First-principles data

phosphorus impurity at the (11-24)[1-100] symmetric tilt boundary in hexagonal close-packed ruthenium (most stable interstitial segregation site, A = 0.65 nm² per solute atom) was studied in r²SCAN (remark: this method missed its lab check), where its E_seg relative to a substitutional site in bulk Ru (negative if bound) equals -2.22 eV.